| compound | space group | system | functional | remark | energy of formation [eV] |
|---|---|---|---|---|---|
| InLa3O3 | C2/m | neutral V_{La} (site 1 of 3), 28-atom cell, chemical potentials of the pure elements | SevenNet-0 (machine-learned potential) | - | 2.5 |
| MoNbTi6C4 | R3m | neutral Nb_{Ti} (site 2 of 2), 24-atom cell, chemical potentials of the pure elements | DFT-r2SCAN | - | 0.4 |
| Al4Ga3N7 | C2/m | neutral V_{Ga} (site 2 of 2), 42-atom cell, chemical potentials of the pure elements | PET-OMat-S (machine-learned potential) | - | 4.3 |
| SnAuPd2 | P4/mmm | neutral V_{Au}, 32-atom cell, chemical potentials of the pure elements | BEEF-vdW | doubtful: it includes the strain energy of another functional's geometry | 0.2 |
| Zn2CuPd3 | P4/mmm | neutral Zn_{Pd} (next to 4 Cu, 6 Pd and 4 Zn), 24-atom cell, chemical potentials of the pure elements | r2SCAN-L | doubtful: it includes the strain energy of another functional's geometry | 0.8 |
| PtRb3O4 | I4/mmm | neutral V_{O}, 32-atom cell, chemical potentials of the pure elements | MACE-MPA-0 (machine-learned potential) | - | 1.3 |
| AuSc4SeS2 | P2/m | neutral Se_{S} (site 1 of 2), 32-atom cell, chemical potentials of the pure elements | DFT-HSE06 | doubtful: it includes the strain energy of another functional's geometry | 0.5 |
| AuCu4Sn | F-43m | neutral Au vacancy, 24-atom cell, from the pure elements | DFT-r2SCAN | doubtful | 0.7 |
| Ta3HfN6 | P21/m | neutral V_{Ta} (site 3 of 3), 40-atom cell, chemical potentials of the pure elements | OFR2 | doubtful: it includes the strain energy of another functional's geometry | 6.7 |
| La3CaTe4 | Cmmm | neutral Ca_{La} (site 1 of 2), 32-atom cell, chemical potentials of the pure elements | SevenNet-0 (machine-learned potential) | - | -0.2 |
| W2Ta2S7Te | P1 | neutral V_{Ta} (6-fold site), 24-atom cell, chemical potentials of the pure elements | r2SCAN+D3(BJ) | - | 6.5 |
| SnIn2Ni6Sb | Pmm2 | neutral V_{Ni} (next to 2 In, 6 Ni, 2 Sb and 1 Sn), 30-atom cell, chemical potentials of the pure elements | PET-OMat-S (machine-learned potential) | - | -0.3 |
| Ag10In3SnSb2 | Pm | neutral O interstitial, 32-atom cell, from the pure elements | r2SCAN+D3(BJ)-ATM | doubtful: it includes the strain energy of another functional's geometry | -1.2 |
| Rb2ThCl2I4 | C2/m | neutral Cl vacancy, 36-atom cell, from the pure elements | DFT-r2SCAN | - | 4.5 |
| Zn2Cu2Ca | I4/mmm | neutral V_{Cu} (6-fold site), 30-atom cell, chemical potentials of the pure elements | vdW-DF2 | doubtful: it includes the strain energy of another functional's geometry | -0.3 |
| Mg3Cd3S4Te2 | Cm | neutral S vacancy (site 3 of 4), 36-atom cell, from the pure elements | PET-OMat-S (machine-learned potential) | - | 2.6 |
| Yb4As3 | I-43d | neutral Yb vacancy, 28-atom cell, Yb-rich | DFT-r2SCAN | - | 4.5 |
| Al3In4As7 | Imm2 | neutral Al_{As} (next to 1 Al and 3 In), 28-atom cell, chemical potentials of the pure elements | PET-MAD-S 1.6 (machine-learned potential) | - | 2.9 |
| La3ScZn4 | P4/mmm | neutral Zn-on-La antisite (12-fold site), 32-atom cell, from the pure elements | DFT-r2SCAN | doubtful | 0.3 |
| famatinite-type In0.75Ga0.25As | I-42m | neutral In_{Ga}, 32-atom cell, chemical potentials of the pure elements | PET-OMAD-S (machine-learned potential) | - | 0.3 |
| Ca4ZnAl | P4/mmm | neutral Zn vacancy, 24-atom cell, from the pure elements | r2SCAN+D3(BJ) | - | 1.1 |
| RuScSr2O6 | C2/m | neutral V_{O} (5-fold site), 30-atom cell, chemical potentials of the pure elements | MACE-MPA-0+D3(BJ) (machine-learned potential) | not the ground state | 3.7 |
| CaH12O6Cl2 | P321 | neutral H_{i}, 42-atom cell, chemical potentials of the pure elements | DFT-PBEsol | doubtful: the cell's symmetry or starting geometry may have kept it from a lower structure | 3.3 |
| Hf2Te3 | R-3 | neutral V_{Hf} (7-fold site), supercell size: 30 atoms, chemical potential limit: Te-rich | DFT (LDA) | doubtful: it includes the strain energy of another functional's geometry | -0.3 |